Calculated properties

gaseous SnF2(NH2)2, name: diamidodifluorotin
functional: binary-encounter-Bethe (BEB) theory on Hartree-Fock orbitals with an ωB97M-V threshold
remark: not checked against measurements
total electron-impact ionization cross section at 100 eV: 9.39 Å²
total electron-impact ionization cross section at 200 eV: 8.04 Å²
total electron-impact ionization cross section at 500 eV: 5.02 Å²
total electron-impact ionization cross section at 1000 eV: 3.12 Å²

Cl in place of Al at the Al₃Sc(111) / TaN(0001) (WC-type, N-terminated) coincidence interface, one solute atom per 0.87 nm², with TaN strained -1.6% and -1.6% to fit a 1:4 surface-cell match at 0° rotation
functional: r²SCAN
remark: not checked against measurements; an idealized interface, with no sites tried inside the TaN; the fracture surfaces are metastable; the conductor would break within itself first
free-surface segregation energy from a substitutional site in bulk Al3Sc (negative if bound) (solute on the Al3Sc fracture surface): -3.38 eV